Simulation summary

Task: estimate the r2SCAN result for Ni2Cr2Th4Si6CSe2 [I4/mmm].
Answer: volume 18.1 Å³/atom

Task: estimate the r²SCAN+rVV10 result for KMgF3(110) (Pm-3m) on Sr3SiO(100) (Pnma).
Answer: interfacial work of separation 0.551 J/m^2, shortest nearest-neighbour distance across the interface 2.51 Å and interfacial dipole -0.278 eV

Q: What does r²SCAN+rVV10 give for CaF2(111) (Fm-3m) on SrZnO2(100) (Pnma), coincidence cell 2?
A: The interfacial work of separation is 0.504 J/m^2, the shortest nearest-neighbour distance across the interface is 2.19 Å and the interfacial dipole is 0.0256 eV.

Task: estimate the r2SCAN result for Ta2Si [I4/mcm] (partner: MgO(001)).
Answer: r²SCAN work of adhesion W_ad with MgO(001) 1.09 J/m^2

Task: estimate the r²SCAN+rVV10 result for MgTiO3(01-12) (R-3) on TeO3(01-12) (R-3c), coincidence cell 3.
Answer: interfacial work of separation 3.00 J/m^2, shortest nearest-neighbour distance across the interface 1.90 Å and interfacial dipole -2.73 eV

Task: estimate the r²SCAN+rVV10 with HSE06 band edges result for P-3m1 HfS2(0001) on R-3 La4Ti3O12(0001).
Answer: valence band discontinuity ΔE_v (positive if higher in the film) -0.396 eV and conduction band discontinuity ΔE_c (positive if higher in the film) -3.05 eV

Experiment gives Ni on ZrO2 a work of adhesion of 0.9 J/m² (liquid metal).
Task: estimate the r²SCAN+rVV10 result for the ZrO2(100) (polar orthorhombic hafnia type)–Ni(001) interface (remark: this method failed a lab check: a work of adhesion's change between two substrates).
Answer: interfacial work of separation 1.82 J/m^2, work of adhesion (limited to the metal's work of cohesion) 1.82 J/m^2 and equilibrium contact angle 112 deg

Task: estimate the r²SCAN+rVV10 result for Fm-3m Pt(110) on F-43m SiGe(110) (remark: this method failed a lab check: work of separation).
Answer: interfacial work of separation 5.07 J/m^2

Q: What does a dielectric-dependent hybrid+SOC give for a BiAlO3/NaSbO3 heterostructure, coherently strained to (001)-oriented LSAT (remark: this method failed a lab check: barrier for electrons)?
A: The conduction band discontinuity ΔE_c (positive if higher in the second layer) is -0.559 eV.

Task: estimate the r²SCAN+rVV10 result for PtGe(101) (Pnma) on Cu(111) (Fm-3m), coincidence cell 3.
Answer: interfacial work of separation 2.91 J/m^2, shortest nearest-neighbour distance across the interface 2.44 Å and contact potential difference Φ(film) − Φ(substrate) -0.0534 eV

Q: What does r²SCAN+rVV10 give for PbI2(0001) (P6_3mc) [4H polytype] on TiO2(112) (I4_1/amd)?
A: The interfacial work of separation is 0.189 J/m^2, the shortest nearest-neighbour distance across the interface is 3.28 Å and the interfacial dipole is -0.232 eV.

Task: estimate the r²SCAN+rVV10 result for ScAs(100) (Fm-3m) on CdO(100) (Fm-3m).
Answer: shortest nearest-neighbour distance across the interface 2.07 Å and interfacial dipole 0.780 eV

Q: What does HSE06+SOC give for Al0.625Ga0.375N/AlN on Al0.875Ga0.125N(10−10)?
A: The conduction band discontinuity ΔE_c (positive if higher in the second layer) is 0.547 eV, the theoretical band gap of the first layer is 4.68 eV and the theoretical band gap of the second layer is 5.60 eV.

Task: estimate the r²SCAN+rVV10 with HSE06 band edges result for the 2D heterostructure Mo0.25W0.75S2/PtSSe (remark: this method failed a lab check: barrier for holes).
Answer: valence band discontinuity ΔE_v (positive if higher in the bottom layer) -0.0801 eV

Task: estimate the r²SCAN+rVV10 with HSE06 band edges result for a film of Ba2ZrS4(101) (I4/mmm) on GeSb2Te4(0001) (R-3m).
Answer: valence band discontinuity ΔE_v (positive if higher in the film) -0.231 eV and conduction band discontinuity ΔE_c (positive if higher in the film) 0.904 eV

Task: estimate the r²SCAN+rVV10 with HSE06 band edges result for a film of GeTe(11-20) (R3m) on Zn2SnO4(010) (Imma) [spinel (110)].
Answer: valence band discontinuity ΔE_v (positive if higher in the film) 2.88 eV and conduction band discontinuity ΔE_c (positive if higher in the film) 0.774 eV